Calculated properties

Compound; Functional; Remark; Triplet energy relative to the singlet state [kJ/mol]
gaseous Pt(NH2)3F3; PW6B95-D3(BJ)//ωB97X-D3(BJ); spin-contaminated; 17.1
gaseous Pt(NH2)3Cp; PW6B95-D3(BJ)//ωB97X-D3(BJ); a ground state's spin is unsure; 20.8
gaseous Rh(CH3O)2Cl; ωB97M-V//ωB97X-D3(BJ); -; 21.1
gaseous Ni(SiClF2)Cl; r²SCAN-D4//ωB97X-D3(BJ); -; 37.7